With transition-state theory on r2SCAN+rVV10, we obtain for the reaction [Cl]* + Ru(EtCp)2 → EtCp* + [Cl]Ru(EtCp) (Ru(EtCp)2 = bis(ethylcyclopentadienyl)ruthenium) at a full inhibitor layer of dichlorodimethylsilane (bound by SiMe2Cl2 → SiC2H6Cl* + Cl*; 1.7 per nm²) on bare TiN(100) surface (1.78 nm² periodic slab, gas held at 10 Pa) (remark: not checked against measurements; no saddle was found; the products lie above the transition state; with estimated vibrations) a log10 of the reaction probability per collision (250 °C) of -31.7.
Calculations on the gas-phase abstraction Ru(cymene)(tmm) + OH → Ru(cyclo[C(CH(CH2)(CH3))CHCHC(CH3)CHCH])(tmm) + H2O (cymene: p-cymene, tmm: trimethylenemethane) with transition-state theory with Eckart tunneling on ωB97M-V//ωB97X-D3(BJ) (remark: not checked against measurements) yield a log10 of the reaction probability per collision (100 °C, high-pressure limit) of -4.4, a log10 of the reaction probability per collision (200 °C, high-pressure limit) of -4.4, a log10 of the reaction probability per collision (300 °C, high-pressure limit) of -4.4 and a log10 of the reaction probability per collision (400 °C, high-pressure limit) of -4.4.
With transition-state theory with Eckart tunneling on ωB97M-V//ωB97X-D3(BJ), we obtain for the insertion reaction TiI₄ + SiF₂ → Ti(SiF₂I)I₃ in the gas phase (remark: this method missed its lab check on rates; overstated, as the saddle lies below the reactants; may be far slower at low pressure) a log10 of the reaction probability per collision (100 °C, high-pressure limit) of -3.9, a log10 of the reaction probability per collision (200 °C, high-pressure limit) of -4.0, a log10 of the reaction probability per collision (300 °C, high-pressure limit) of -4.1 and a log10 of the reaction probability per collision (400 °C, high-pressure limit) of -4.2.
With transition-state theory on r2SCAN+rVV10, we obtain for the reaction Mo(PhEt)2 → C16H19Mo* + H* (by C-H scission; Mo(PhEt)2 = bis(ethylbenzene)molybdenum) at a full inhibitor layer of bis(dimethylamino)dimethylsilane (bound by SiMe2(NMe2)2 → SiC4H12N* + C2H6N*; 1.3 per nm²) on clean (110) surface of tungsten (1.48 nm² periodic slab, gas held at 10 Pa) (remark: not checked against measurements; a structure isn't fully relaxed; the inhibitors move aside, over an unknown barrier; with estimated vibrations) a log10 of the reaction probability per collision (250 °C) of -9.3.
Calculations on the gas-phase reaction HfI4 + Si(OH)3(Si(OH)3) → Hf(Si(OH)3)I3 + SiI(OH)3 (second reactant: a molecular model of an oxygen vacancy, which is an Si-Si bond; surface modeled: silica) with transition-state theory with Eckart tunneling on ωB97M-V//ωB97X-D3(BJ) (remark: not checked against measurements; the pair has a much lower bound form, so the molecule may stay on the site instead; another of the model's groups binds in the highest saddle, which may lie too low) yield a log10 of the reaction probability per collision (100 °C, high-pressure limit) of -13.5, a log10 of the reaction probability per collision (200 °C, high-pressure limit) of -12.1, a log10 of the reaction probability per collision (300 °C, high-pressure limit) of -11.2 and a log10 of the reaction probability per collision (400 °C, high-pressure limit) of -10.5.
Calculations on the gas-phase protolysis MnCp2 + N2H4 → Mn(NH2NH)Cp + CpH with transition-state theory with Eckart tunneling on ωB97M-V//ωB97X-D3(BJ) (remark: this method missed its lab check on rates; a ground state's spin is unsure) yield a log10 of the reaction probability per collision (100 °C, high-pressure limit) of -15.2, a log10 of the reaction probability per collision (200 °C, high-pressure limit) of -13.0, a log10 of the reaction probability per collision (300 °C, high-pressure limit) of -11.5 and a log10 of the reaction probability per collision (400 °C, high-pressure limit) of -10.4.
Calculations on the reaction Hf(NO3)4 → HfN4O12* (scission of its N-O bond) on clean (110) surface of molybdenum (1.12 nm² periodic slab, gas held at 10 Pa) with transition-state theory on optB88-vdW//r2SCAN+rVV10 (remark: r2SCAN+rVV10 missed its lab check on sticking probabilities; a lower, reacted state exists; an upper limit; no saddle was found) yield a log10 of the reaction probability per collision (250 °C) of 0.0.
With transition-state theory with Eckart tunneling on ωB97M-V//ωB97X-D3(BJ), we obtain for the protolytic elimination of CH₃CHCH₂ from Rh(CH₂CHCH₂)₃ + H₂O₂ to form Rh(CH₂CHCH₂)₂(OOH) in the gas phase (remark: this method missed its lab check on rates) a log10 of the reaction probability per collision (100 °C, high-pressure limit) of -11.5, a log10 of the reaction probability per collision (200 °C, high-pressure limit) of -10.3, a log10 of the reaction probability per collision (300 °C, high-pressure limit) of -9.5 and a log10 of the reaction probability per collision (400 °C, high-pressure limit) of -8.9.